Calculated properties

α-cristobalite SiO₂(101) with 4.9 Q3 silanols (single Si-OH) per nm², reaction O-Mg(EtCp)* + O3 → O-Mg(EtCpO3)* (oxidant's insertion; following O-H* + Mg(EtCp)2 → O-Mg(EtCp)* + EtCpH; the grafted Mg is bonded to one O and one OH of the surface), 1.63 nm² cell / transition-state theory on HSE06-D3(BJ)//r²SCAN+rVV10 (remark: not checked against measurements; one determinant describes ozone poorly) / log10 k_ads→TS (k in s⁻¹) at 300 °C 7.6 / log10 k_ads→TS (k in s⁻¹) at 400 °C 8.2
otherwise clean AlSb(110) surface, reaction C2H5* + H* → C2H6(g) (recombinative desorption) at two bonded surface atoms (Al-C2H5 and Sb-H), 1.61 nm² cell / transition-state theory on ωB97M-V//r²SCAN+rVV10 (remark: r2SCAN+rVV10 missed its lab check on barriers) / lg(k/s⁻¹) at 400 °C 2.2 / lg(k/s⁻¹) at 550 °C 4.1 / lg(k/s⁻¹) at 700 °C 5.5
H-covered Ge(110) surface, apart from the reacting sites, reaction GeH3* → GeH* + H2(g) (elimination from an adsorbed fragment; the group's H leaves with one of its own H atoms) at two bonded surface atoms (Ge-GeH3 and Ge-H), 1.36 nm² cell / transition-state theory on rev-vdW-DF2//r²SCAN+rVV10 (remark: not checked against measurements; a higher saddle may lie on the way; a lower path may exist; the surface rearranged as it relaxed) / lg(k/s⁻¹) at 300 °C 0.5 / lg(k/s⁻¹) at 400 °C 2.4 / lg(k/s⁻¹) at 500 °C 3.9
β-Si₃N₄(0001) functionalized with 6.0 NH₂ and 6.0 NH per square nanometer, reaction N-H* + LaCp3 → N-La(C5H5)2* + CpH (first ligand exchange), 1.50 nm² cell / transition-state theory on rev-vdW-DF2//r²SCAN+rVV10 (remark: r2SCAN+rVV10 missed its lab check on barriers; the products lie above the transition state) / log10 surface reaction rate constant (s⁻¹, from the adsorbed state, 100 °C) -5.1 / log10 surface reaction rate constant (s⁻¹, from the adsorbed state, 200 °C) -1.1 / log10 surface reaction rate constant (s⁻¹, from the adsorbed state, 300 °C) 1.5 / log10 surface reaction rate constant (s⁻¹, from the adsorbed state, 400 °C) 3.3
bare Si₀.₇₅Ge₀.₂₅(001)-2×1 surface, epitaxially strained to silicon (−1.0%), reaction N (adatom) + Si (top layer) → N (top layer) + Si (adatom) (an adatom's exchange into the top layer), 2.36 nm² cell / transition-state theory on HSE06-D3(BJ)//r²SCAN+rVV10 (remark: not checked against measurements; may be too high, as neighbouring dimers tilt alike at a saddle; one random arrangement of the alloy) / lg(k/s⁻¹) at 400 °C 6.4 / lg(k/s⁻¹) at 600 °C 7.9 / lg(k/s⁻¹) at 800 °C 8.9 / lg(k/s⁻¹) at 1000 °C 9.5
chlorine-treated α-Al₂O₃(0001) carrying 5.1 terminal Cl/nm² and 5.1 bridging OH/nm², reaction O-H* + ZnEt2 → O-ZnEt* + C2H6 (first ligand exchange), 1.37 nm² cell / transition-state theory on HSE06-D3(BJ)//r²SCAN+rVV10 (remark: r2SCAN+rVV10 missed its lab check on barriers; a lower path may exist) / log10 k_ads→TS (k in s⁻¹) at 100 °C 5.0 / log10 k_ads→TS (k in s⁻¹) at 200 °C 6.7 / log10 k_ads→TS (k in s⁻¹) at 300 °C 7.8 / log10 k_ads→TS (k in s⁻¹) at 400 °C 8.6
otherwise H-covered Ge(001)-2×1, reaction Br* + H* → HBr(g) (recombinative desorption) at neighbouring atoms of two dimers in one row (Ge-Br and Sn-H), 2.56 nm² cell / transition-state theory on r²SCAN+rVV10 (remark: this method missed its lab check on barriers; the products lie above the transition state; the saddle may be that of another motion) / lg(k/s⁻¹) at 300 °C -1.4 / lg(k/s⁻¹) at 400 °C 0.9 / lg(k/s⁻¹) at 500 °C 2.6
HfF₄(-111) surface, ligand transfer F* + Hacac → acac* + HF, which hands acac to a top Hf atom (originally bonded to 6 F), 1.78 nm² cell / transition-state theory on ωB97M-V//r²SCAN+rVV10 (remark: r2SCAN+rVV10 missed its lab check on barriers) / log10 k_ads→TS (s⁻¹) at 150 °C, adsorbed state as reactant 2.6 / log10 k_ads→TS (s⁻¹) at 250 °C, adsorbed state as reactant 4.5 / log10 k_ads→TS (s⁻¹) at 350 °C, adsorbed state as reactant 5.7
OH-terminated amorphous InGaZnO₄ (6.9 OH nm⁻²), reaction OH* + NH3 → NH2* + H2O (surface group's replacement), 1.16 nm² cell / transition-state theory on RPBE//r²SCAN+rVV10 (remark: not checked against measurements; a higher saddle may lie on the way; one patch of a glass that a learned potential made; the barrier may be largely the molecule's release from another site) / log10 surface reaction rate constant (s⁻¹, from the adsorbed state, 400 °C) 4.8
bare monoclinic ZrO2(-111), etch step *OH + *OH → *O + H2O(g) (H2O forming from OH and a neighbouring OH; once the site has reacted with 2 HF), 1.33 nm² cell / transition-state theory on ωB97M-V//r²SCAN+rVV10 (remark: not checked against measurements; the initial surface may have a lower form; the products lie above the transition state) / log10[k(25 °C)/s⁻¹] for crossing the barrier -13.7 / log10[k(250 °C)/s⁻¹] for crossing the barrier -2.1 / log10[k(600 °C)/s⁻¹] for crossing the barrier 4.1
otherwise clean InN(11-20) surface, reaction H* + H* → H2(g) (recombinative desorption) at two bonded surface atoms (In-H and N-H), 1.40 nm² cell / transition-state theory on ωB97M-V//r²SCAN+rVV10 (remark: r2SCAN+rVV10 missed its lab check on barriers) / lg(k/s⁻¹) at 400 °C -3.9 / lg(k/s⁻¹) at 550 °C -0.8 / lg(k/s⁻¹) at 700 °C 1.4
hydroxylated monoclinic HfO₂ (-111) with terminal and bridging OH densities of 2.3 and 2.3 nm⁻² respectively, reaction O-H* + Si2H6 → O-SiH3* + SiH4 (first ligand exchange), 1.31 nm² cell / transition-state theory on r²SCAN+rVV10 (remark: this method missed its lab check on barriers) / log10 surface reaction rate constant (s⁻¹, from the adsorbed state, 300 °C) 5.3 / log10 surface reaction rate constant (s⁻¹, from the adsorbed state, 400 °C) 6.3
Ti(0001) with a terrace F coverage of 7.6 nm⁻², etch step *TiF3 + *F → TiF4(g) (the Ti is an adatom, and takes F from the terrace), 1.19 nm² cell / transition-state theory on rev-vdW-DF2//r²SCAN+rVV10 (remark: not checked against measurements; a higher saddle may lie on the way; its electronic state is in doubt; r2SCAN+rVV10's magnetism here may be an artefact; the products lie above the transition state) / log10[k(25 °C)/s⁻¹] for crossing the barrier -1.3 / log10[k(250 °C)/s⁻¹] for crossing the barrier 4.8 / log10[k(600 °C)/s⁻¹] for crossing the barrier 8.0
clean Si(001)-(2×1) under +1.5% biaxial strain, reaction Pb (adatom) + Si (top layer) → Pb (top layer) + Si (adatom) (an adatom's exchange into the top layer), 2.44 nm² cell / transition-state theory on RPBE//r²SCAN+rVV10 (remark: not checked against measurements; a bare dimer is flat rather than buckled in some state; a structure isn't fully relaxed; its electronic state is in doubt; on this stretched face a flat dimer may be lower) / lg(k/s⁻¹) at 400 °C 0.0 / lg(k/s⁻¹) at 600 °C 3.0 / lg(k/s⁻¹) at 800 °C 4.9 / lg(k/s⁻¹) at 1000 °C 6.3
otherwise clean Si₀.₅Ge₀.₅(001)-(2×1) coherently strained to Si (−2.0% strain), reaction CH2* → CH* + H* (decomposition of an adsorbed fragment; the group's H moves to a surface Ge atom that is bonded to its site) bridging neighbouring atoms of two dimers in one row (Si and Si), 2.36 nm² cell / transition-state theory on rev-vdW-DF2//r²SCAN+rVV10 (remark: r2SCAN+rVV10 missed its lab check on barriers; a state with two lone dangling bonds may have a lower, spin-polarized form; one random arrangement of the alloy; other bonds change too; the path was followed in a higher electronic state) / lg(k/s⁻¹) at 400 °C 0.1 / lg(k/s⁻¹) at 600 °C 3.2 / lg(k/s⁻¹) at 800 °C 5.2 / lg(k/s⁻¹) at 1000 °C 6.5
bare wurtzite ZnO(10-10), reaction ZrCl4 → ZrCl3* + Cl* (dissociative adsorption), 1.34 nm² cell / transition-state theory on HSE06-D3(BJ)//r²SCAN+rVV10 (remark: r2SCAN+rVV10 missed its lab check on barriers) / log10 surface reaction rate constant (s⁻¹, from the adsorbed state, 100 °C) 7.4 / log10 surface reaction rate constant (s⁻¹, from the adsorbed state, 200 °C) 8.6 / log10 surface reaction rate constant (s⁻¹, from the adsorbed state, 300 °C) 9.4 / log10 surface reaction rate constant (s⁻¹, from the adsorbed state, 400 °C) 9.9
Ta(110) with a terrace F coverage of 7.3 nm⁻², etch step *TaF2 + *F → TaF3(g) (the Ta is an adatom, and takes F from the terrace), 1.23 nm² cell / transition-state theory on r²SCAN+rVV10 (remark: not checked against measurements; the products lie above the transition state) / log10[k(25 °C)/s⁻¹] for crossing the barrier -4.9 / log10[k(250 °C)/s⁻¹] for crossing the barrier 2.9 / log10[k(600 °C)/s⁻¹] for crossing the barrier 7.0
hydroxylated rutile-phase SnO₂(110) bearing 4.7 terminal and 4.7 bridging OH groups per nm², reaction O-ZnEt* + H2O → O-Zn(OH)* + C2H6 (co-reactant's ligand exchange; following O-H* + ZnEt2 → O-ZnEt* + C2H6; the grafted Zn is bonded to one O and one OH of the surface), 1.29 nm² cell / transition-state theory on r²SCAN+rVV10 (remark: this method missed its lab check on barriers; a lower path may exist; sensitive to the slab's thickness) / log10 k_ads→TS (k in s⁻¹) at 400 °C 5.0
bare Nb(110), reaction Ti(NMe2)4 → Ti(NMe2)3* + NMe2* (dissociative adsorption), 1.23 nm² cell / transition-state theory on rev-vdW-DF2//r²SCAN+rVV10 (remark: r2SCAN+rVV10 missed its lab check on barriers; its electronic state is in doubt) / log10 k_ads→TS (k in s⁻¹) at 100 °C 6.2 / log10 k_ads→TS (k in s⁻¹) at 200 °C 7.6 / log10 k_ads→TS (k in s⁻¹) at 300 °C 8.4 / log10 k_ads→TS (k in s⁻¹) at 400 °C 9.0
amorphous Si₂N₂O surface bearing 1.7 NH₂ groups, 3.4 OH groups and 3.4 NH groups per square nanometer, etch step (*NH)2(*O)SiF + HCl(g) → (*NH)(*O)SiClF + *NH2 (HCl breaking the Si-N back bond), at the Si that starts bonded to F at 1.59, O at 1.64, N at 1.69 and N at 1.71 Å, whose 1.71 Å bond breaks, 1.18 nm² cell / transition-state theory on rev-vdW-DF2//r²SCAN+rVV10 (remark: r2SCAN+rVV10 missed its lab check on barriers; a higher saddle may lie on the way; a proton is already shared or passed in the adsorbed state; its edge-sharing tetrahedra may be unusually reactive; one patch of a glass that a learned potential made; one site of one small amorphous model; the saddle covers only a later part of the step; the surface is metastable, as it has a lower form) / log10 of the elementary-step rate constant in s⁻¹ from the adsorbed state at T = 25 °C -4.6 / log10 of the elementary-step rate constant in s⁻¹ from the adsorbed state at T = 250 °C 2.7 / log10 of the elementary-step rate constant in s⁻¹ from the adsorbed state at T = 600 °C 6.7
otherwise H-passivated AlN(0001) slab with the 2×2 N-adatom structure, reaction C2H5* + H* → C2H6(g) (recombinative desorption) at an adatom and the nearest rest atom (N-C2H5 and Al-H), 1.00 nm² cell / transition-state theory on r²SCAN+rVV10 (remark: this method missed its lab check on barriers; a lower path may exist) / lg(k/s⁻¹) at 1100 °C 2.1 / lg(k/s⁻¹) at 1350 °C 4.2 / lg(k/s⁻¹) at 1600 °C 5.8
otherwise clean GaN(10-10), strained by −1.5% in its plane, reaction CH3* + H* → CH4(g) (recombinative desorption) at two bonded surface atoms (Ga-CH3 and N-H), 1.28 nm² cell / transition-state theory on r²SCAN+rVV10 (remark: this method missed its lab check on barriers) / lg(k/s⁻¹) at 700 °C 1.3 / lg(k/s⁻¹) at 900 °C 3.3 / lg(k/s⁻¹) at 1100 °C 4.8
Si(100)-(2×1), with one H on each dimer atom, etch step (*Si)Si(OH)3 + H2O(g) + H2O(g) → *SiH + H2O(g) + Si(OH)4(g) (H2O breaking the last Si-Si back bond, with a second H2O as the proton's relay; once the site has reacted with 2 H2O), 1.18 nm² cell / transition-state theory on ωB97M-V//r²SCAN+rVV10 (remark: r2SCAN+rVV10 missed its lab check on barriers; a higher saddle may lie on the way; the saddle may be that of another motion) / log10 k_ads→TS (s⁻¹) at 25 °C, adsorbed state as reactant -8.2 / log10 k_ads→TS (s⁻¹) at 250 °C, adsorbed state as reactant 0.6 / log10 k_ads→TS (s⁻¹) at 600 °C, adsorbed state as reactant 5.2
otherwise clean GaAs(110), reaction H* + H* → H2(g) (recombinative desorption) at two bonded surface atoms (Ga-H and N-H), 1.35 nm² cell / transition-state theory on rev-vdW-DF2//r²SCAN+rVV10 (remark: r2SCAN+rVV10 missed its lab check on barriers) / lg(k/s⁻¹) at 400 °C 0.0 / lg(k/s⁻¹) at 550 °C 2.4 / lg(k/s⁻¹) at 700 °C 4.1
fluorine-terminated bixbyite-type In₂O₃(111) with a F surface density of 3.4 nm⁻², ligand transfer F* + AlCl(CH3)2 → CH3* + AlFCl(CH3), which hands CH3 to a top In atom (originally bonded to 3 O and 3 F; already with 2 CH3 in place of as many F; already 2.7 Å from its original site), 1.78 nm² cell / transition-state theory on HSE06-D3(BJ)//r²SCAN+rVV10 (remark: r2SCAN+rVV10 missed its lab check on barriers; the barrier may be largely the molecule's release from another site; the products lie above the transition state; the reagent may bind far more strongly at the surface's O) / log10 k_ads→TS (s⁻¹) at 150 °C, adsorbed state as reactant -7.1 / log10 k_ads→TS (s⁻¹) at 250 °C, adsorbed state as reactant -3.4 / log10 k_ads→TS (s⁻¹) at 350 °C, adsorbed state as reactant -0.9
bare Cu(111) surface, reaction Cl* + H* → HCl (ligand's removal by adsorbed hydrogen; following HCl → Cl* + H*), 0.88 nm² cell / transition-state theory on rev-vdW-DF2//r²SCAN+rVV10 (remark: not checked against measurements) / lg(k/s⁻¹) at 100 °C -2.6 / lg(k/s⁻¹) at 200 °C 0.9 / lg(k/s⁻¹) at 300 °C 3.2 / lg(k/s⁻¹) at 400 °C 4.8
bare β-Mo2N(001), etch step *NH2 + *NH → *N + NH3(g) (NH3 forming from NH2 and a neighbouring NH; once the site has reacted with 3 HBr), 1.44 nm² cell / transition-state theory on RPBE//r²SCAN+rVV10 (remark: not checked against measurements; its electronic state is in doubt; other bonds change too; r2SCAN+rVV10's magnetism here may be an artefact; the initial surface may have a lower form; the surface is metastable, as it has a lower form) / log10[k(25 °C)/s⁻¹] for crossing the barrier -14.1 / log10[k(250 °C)/s⁻¹] for crossing the barrier -2.3 / log10[k(600 °C)/s⁻¹] for crossing the barrier 4.0